Calculated properties

* decomposition of surface-bound CCHCCHO to surface-bound CCHCCO and hydrogen adatom on Ru(10$\bar{1}$1): r²SCAN+rVV10//rev-vdW-DF2 (remark: not checked against measurements) ΔE of reaction with adsorbates at infinite separation -0.15 eV
* decomposition of surface-bound N(CH$_3$)$_2$ to surface-bound CH$_3$NCH$_2$ and hydrogen adatom on Mo(110): RPBE//rev-vdW-DF2 (remark: not checked against measurements) ΔE of reaction with adsorbates at infinite separation -0.68 eV